Al<sub>3</sub>PAs<sub>2</sub> in No. 119, -2.25% axial strain in the [100] direction
functional: GW (G0W0 from PBE)
calculated band gap: 2.0 eV